## In4Se3S3 (Cm)
LDA results
remark: doubtful: it includes the strain energy of another functional's geometry
mixing energy relative to In2S3 and In2Se3 in the Cm structure: 6.501 meV atom⁻¹